DFT results

compound; system; theory; remark; result
clean tungsten (110) surface; "reaction F* + SiMe3* → SiMe3F (ligand's removal by a reducing agent's fragment; following SiMe3F → SiMe3* + F*; the grafted Si is bonded to three W of the surface), surface supercell of 1.13 nm²"; r2SCAN+rVV10; other bonds change too; ΔZPE of reaction (to separated products) 0.04 eV
In2O3 (amorphous); reaction In-O + HBr → In-Br + H-O of one molecule with one In-O bond, one bond selected for low TS and product energies, r = 2.07 Å, CN(attacked In) = 5 O, CN(leaving O) = 3 In, angles to the bond at the leaving atom 93° and 115°; r2SCAN+rVV10; "a learned potential made the glass; other bonds change too; the molecule splits at another bond first; the attacked bond doesn't fully break"; zero-point contribution to the energy of reaction (referenced to the isolated molecule and pristine glass) 0.12 eV
InGaZnO4 (amorphous); reaction Ga-O + HCl → Ga-Cl + H-O of one molecule with one Ga-O bond, d(Ga–O) = 1.87 Å, chosen as typical, attacked GaO_5 site, leaving O coordinated by 1 Ga, 2 Zn and 1 In (103°, 106°, 131° to the bond); r2SCAN+rVV10; "a learned potential made the glass; other bonds change too; the molecule falls apart with no barrier; the attacked bond doesn't fully break"; zero-point contribution to the energy of reaction (referenced to the isolated molecule and pristine glass) 0.17 eV
Si(110) surface with each topmost Si atom bonded to one H atom; etch step H(g) → H (on the site's neighbour Si), with the surface's Si-Si parted (the first reaction of H• near the Si-Si chain bond of (*Si)(*SiH)2SiH), in-plane cell area of 1.25 nm²; r2SCAN+rVV10; -; ZPE(product) − ZPE(separated reactants) 0.19 eV
fluorinated (-111)-oriented slab of monoclinic ZrO2 with 18.0 × 10¹⁴ fluorine atoms per cm²; ligand transfer F* + SiHCl(CH3)2 → H* + SiFCl(CH3)2, which hands H to a top Zr atom (originally bonded to 5 F and 3 O), cell area 1.33 nm²; r2SCAN+rVV10; "the product has a lower form; the starting site has a lower form; the surface is metastable, as it has a lower form"; difference in zero-point vibrational energy between the separated products and the separated reactants -0.02 eV
five-coordinate site of α-AlF3(01-12); ligand transfer F* + Al(C2H5)3 → C2H5* + AlF(C2H5)2, which hands C2H5 to a top Al atom (originally bonded to 5 F), cell area 1.92 nm²; r2SCAN+rVV10; the product has a lower form; difference in zero-point vibrational energy between the separated products and the separated reactants -0.02 eV
clean InAs(110); "etch step (*AsF)(*F)2InF → the surface without it + InF3(g) (InF3 leaving; once the site has reacted with 3 F2), cell area 1.57 nm²"; r2SCAN+rVV10; -; ΔZPE of reaction with the products at infinite separation -0.03 eV
clean titanium (0001) surface; reaction WF6 → WF5* + F* (dissociative adsorption), surface supercell of 1.19 nm²; r2SCAN+rVV10; "other bonds change too; r2SCAN+rVV10's magnetism here may be an artefact"; ZPE contribution to the overall reaction energy, from the separated reactants to the product -0.05 eV
α-quartz SiO2(0001) surface with 9.7 geminal OH groups per nm²; "etch step (*O)SiF3 + F2(g) → *OF + SiF4(g) (F2 breaking the last Si-O back bond; once the site has reacted with 1 HF), in-plane cell area of 1.44 nm²"; r2SCAN+rVV10; -; vibrational zero-point energy of the separated products relative to that of the separated reactants 0.00 eV
bare (1-102)-oriented α-Al2O3 surface; etch step PF3(g) → F (on 1 Al) + PF2 (on 2 Al and 1 O) (PF3 breaking its P-F bond), in-plane cell area of 1.22 nm²; r2SCAN+rVV10; -; ZPE(product) − ZPE(separated reactants) 0.01 eV
clean β-Mo2N(001); "etch step *NH + HBr(g) → Br (on 3 Mo) + *NH-H (HBr splitting its H-Br bond; once the site has reacted with 1 HBr), cell area 1.44 nm²"; r2SCAN+rVV10; "r2SCAN+rVV10's magnetism here may be an artefact; the surface is metastable, as it has a lower form"; ZPE(product) − ZPE(separated reactants) 0.20 eV
amorphous Zr2Al2O7; reaction Zr-O + H2 → Zr-H + H-O of one molecule with one Zr-O bond, at one 2.17 Å bond picked as typical, with the attacked Zr bonded to 7 O, and the leaving O to 1 Al and 2 Zr at angles of 97° and 107° to the bond; r2SCAN+rVV10; "a learned potential made the glass; other bonds change too; the attacked bond doesn't fully break"; zero-point contribution to the energy of reaction (referenced to the isolated molecule and pristine glass) 0.24 eV
clean MgO(100); ligand transfer O* + SOF2 → O-SOF* + F*, which hands F to a top Mg atom (originally bonded to 5 O), cell area 1.41 nm²; r2SCAN+rVV10; "a halogen has also taken the site of a surface O; its electronic state is in doubt; other bonds change too"; ZPE(product) − ZPE(separated reactants) -0.01 eV
WO3 (amorphous); reaction W-O + HCl → W-Cl + H-O of one molecule with one W-O bond, at one 1.7 Å bond picked for a low transition state, with the attacked W bonded to 4 O, and the leaving O to 1 W; r2SCAN+rVV10; "a learned potential made the glass; other bonds change too; its cells are open ones, with large voids; the molecule splits at another bond first; the attacked bond doesn't fully break"; zero-point contribution to the energy of reaction (referenced to the isolated molecule and pristine glass) 0.13 eV
hexagonal La2O3(0001) hydroxylated to 10.0 OH/nm²; reaction OH* + aniline → NHPh* + H2O (surface group's replacement), surface supercell of 1.20 nm²; r2SCAN+rVV10; the product isn't quite the equation's; zero-point vibrational contribution to the energy of reaction, from isolated reactants to isolated products -0.09 eV
Ge(100)-(2×1), with one Br on each dimer atom; "etch step (*Ge)GeBr3 + HBr(g) → *GeH + GeBr4(g) (HBr breaking the last Ge-Ge back bond; once the site has reacted with 2 Br2), 1.28 nm² cell"; r2SCAN+rVV10; "includes the strain of a crowded layer; may include the relief of strain in an etched pit; other bonds change too"; vibrational zero-point energy of the separated products relative to that of the separated reactants 0.05 eV
Si0.5Ge0.5(100) 2×1 with a single Cl bonded to each dimer atom; etch step (*GeCl)(*Si)2SiCl + H(g) → Si-H-Si, with the radical bridging the two atoms whose bond has parted (H• breaking the Si-Si back bond), initial-state d(Si–Cl) = 2.05 Å, d(Si–Si) = 2.35, 2.36 Å, d(Si–Ge) = 2.47 Å, 1.22 nm² surface cell; r2SCAN+rVV10; "its electronic state is in doubt; one random arrangement of the alloy"; ZPE(product) − ZPE(separated reactants) 0.17 eV
hydrogenated amorphous silicon, with 10% H (modelled as H12Si108); reaction Si-H + NH3 → Si-NH2 + H2 of one molecule with one Si-H bond, at one 1.5 Å bond picked for a low transition state, with the attacked Si bonded to H at 1.50, Si at 2.35, Si at 2.36 and Si at 2.38 Å, and the leaving H to 1 Si; r2SCAN+rVV10; "a learned potential made the glass; some cells of the glass have a lower form"; change in zero-point energy on reaction, from the free gas and the empty glass to the reacted glass and the free by-product -0.17 eV
β-Si3N4(0001) terminated with 6.0 NH2 and 6.0 NH groups per nm²; "reaction N-SiH2(NHtBu)* + H → N-SiH2* + tBuNH2 (ligand's removal by a hydrogen atom; following N-H* + SiH2(NHtBu)2 → N-SiH2(NHtBu)* + tBuNH2; the grafted Si is bonded to one NH of the surface), simulation cell of area 1.50 nm²"; r2SCAN+rVV10; -; vibrational zero-point energy of the separated products relative to the separated reactants 0.23 eV
clean AlN(10-10) surface; etch step SOCl2(g) → Cl (on 1 Al) + SOCl (on 1 Al and 1 N), with the surface's Al-N formed, and Al-N parted (SOCl2 breaking its S-Cl bond), in-plane cell area of 0.93 nm²; r2SCAN+rVV10; "a lower product lies off this path; crowded by its periodic images"; ZPE(product) − ZPE(separated reactants) 0.03 eV
amorphous sp²-bonded BN; reaction B-N + HBr → B-Br + H-N of one molecule with one B-N bond, at one 1.45 Å bond picked for a low transition state, with the attacked B bonded to 3 N, and the leaving N to 3 B at angles of 112° and 115° to the bond; r2SCAN+rVV10; "the glass is a bond-switching model; the molecule splits at another bond first; the attacked bond doesn't fully break"; zero-point contribution to the energy of reaction (referenced to the isolated molecule and pristine glass) 0.18 eV
amorphous Hf2Si2O5N2; reaction Si-O + H2 → Si-H + H-O of one molecule with one Si-O bond, at one 1.63 Å bond picked for a low product, with the attacked Si bonded to 1 O and 3 N, and the leaving O to 1 Si and 2 Hf at angles of 123° and 126° to the bond; r2SCAN+rVV10; "a learned potential made the glass; other bonds change too"; zero-point contribution to the energy of reaction (referenced to the isolated molecule and pristine glass) 0.24 eV
a-Ta2O5 with 4.7 OH/nm²; "reaction O-H* + O-Zr(NEtMe)3* → (O)2Zr(NEtMe)2* + HNEtMe (later ligand exchange; following O-H* + Zr(NEtMe)4 → O-Zr(NEtMe)3* + HNEtMe; the grafted Zr is bonded to one O and one OH of the surface), surface supercell of 1.27 nm²"; r2SCAN+rVV10; "may be largely strain; one patch of a glass that a learned potential made"; ΔZPE of reaction (to separated products) 0.04 eV
amorphous SiOₓ with x = 1.75 (modelled as Si40O70); reaction Si-Si + NH3 → Si-NH2 + H-Si of one molecule with one Si-Si bond, at one 2.31 Å bond picked as typical, with the attacked Si bonded to 3 O and 1 Si, and the leaving Si to 3 O and 1 Si at angles of 104°, 112° and 113° to the bond; r2SCAN+rVV10; the glass is a bond-switching model; zero-point contribution to the energy of reaction (referenced to the isolated molecule and pristine glass) 0.07 eV
amorphous MgAl2O4; reaction Al-O + HF → Al-F + H-O of one molecule with one Al-O bond, at one 1.75 Å bond picked for a low product, with the attacked Al bonded to 4 O, and the leaving O to 2 Al and 1 Mg at angles of 96° and 132° to the bond; r2SCAN+rVV10; "a learned potential made the glass; other bonds change too; the molecule falls apart with no barrier; the attacked bond doesn't fully break; includes a lasting rearrangement of the glass"; zero-point contribution to the energy of reaction (referenced to the isolated molecule and pristine glass) 0.11 eV
RuAl(110) with 1.0 F per nm² on the terrace; etch step *RuF4 + *F → RuF5(g) (the Ru is an adatom, and takes F from the terrace), cell area 1.00 nm²; r2SCAN+rVV10; "its electronic state is in doubt; r2SCAN+rVV10's magnetism here may be an artefact; the open-shell product is less sure"; ΔZPE of reaction with the products at infinite separation 0.00 eV
GeSe (amorphous); reaction Ge-Se + HF → Ge-F + H-Se of one molecule with one Ge-Se bond, one site chosen for a low TS energy: bond length 2.37 Å, Ge under attack bound to 2 Se and 2 Ge, departing Se bound to 2 Ge, ∠Ge–Se–Ge = 113°; r2SCAN+rVV10; "a learned potential made the glass; the attacked bond doesn't fully break"; zero-point contribution to the energy of reaction (referenced to the isolated molecule and pristine glass) -0.01 eV
(100) crystal plane of beta-phase ZrF4, as a surface; "ligand transfer F* + TiCl4 → Cl* + TiFCl3, which hands Cl to a top Zr atom (originally bonded to 6 F; already with 2 Cl in place of as many F), cell area 1.54 nm²"; r2SCAN+rVV10; other bonds change too; difference in zero-point vibrational energy between the separated products and the separated reactants 0.00 eV